First-principles data

an O vacancy holding one H in amorphous In-Ga-Zn oxide (In:Ga:Zn = 1:3:6) (charge 0, with H bonded to Zn at 1.56 Å, Zn at 1.75 Å, and 2.81 Å from the nearest O) was studied in DFT-r2SCAN (remark: a learned potential made the glass), where its Bader charge of H equals -0.38 e.
Within DFT-r2SCAN, H hopping between interstitial positions in copper dialuminide (CuAl2) (I4/mcm, no. 140) (at the highest saddle for diffusion in three dimensions, H next to 4 Al and 1 Cu) is found to have a Bader charge of H of -0.99 e and a Bader volume of H of 7.3 Å³.
Within DFT-r2SCAN, an O vacancy holding one H in amorphous InGaZnO4 of low density (5.24 g/cm³) (charge 0, with H bonded to Ga at 1.57 Å, and 2.75 Å from the nearest O) (remark: a learned potential made the glass) is found to have a Bader charge of H of -0.42 e.
interstitial hydrogen in amorphous gallium zinc oxide (Ga:Zn = 1:5) (charge 0, with H bonded to Zn at 1.69 Å, Zn at 1.70 Å, and 2.44 Å from the nearest O) was studied in DFT-r2SCAN (remark: a learned potential made the glass), where its Bader charge of H equals -0.30 e.
Within DFT-r2SCAN, an interstitial H atom (H(i)) in molybdenum phosphide (MoP) (P-6m2, no. 187) (most stable site, H next to 3 Mo) is found to have a Bader charge of H of -0.34 e and a Bader volume of H of 3.6 Å³.
interstitial hydrogen in amorphous indium gallium zinc oxide (In:Ga:Zn = 2:2:1) (charge 0, with H bonded to In at 2.27 Å, In at 2.35 Å, and 2.10 Å from the nearest O) was studied in DFT-r2SCAN (remark: a learned potential made the glass), where its Bader charge of H equals -0.09 e.
Within DFT-r2SCAN, H_O (one H on an O site) in amorphous In-Ga-Zn oxide with In:Ga:Zn = 2:3:1 (charge 0, with H bonded to Ga at 1.84 Å, In at 2.03 Å, and 2.48 Å from the nearest O) (remark: a learned potential made the glass) is found to have a Bader charge of H of -0.43 e.
H at a vacancy trap on the Al sublattice of AlTiN2 (I4_1/amd, no. 141) (H next to 1 N, one Ti atom moved from its own site to a site of Al) was studied in DFT-r2SCAN, where its Bader charge of H equals 0.49 e and its Bader volume of H equals 2.2 Å³.
interstitial hydrogen in amorphous gallium zinc oxide (Ga:Zn = 1:1) (charge 0, with H bonded to Zn at 1.77 Å, Zn at 1.87 Å, and 2.51 Å from the nearest O) was studied in DFT-r2SCAN (remark: a learned potential made the glass), where its Bader charge of H equals -0.19 e.
interstitial hydrogen in amorphous gallium zinc oxide (Ga:Zn = 5:1) (charge 0, with H bonded to Zn at 1.83 Å, and 2.27 Å from the nearest O) was studied in DFT-r2SCAN (remark: a learned potential made the glass), where its Bader charge of H equals -0.06 e.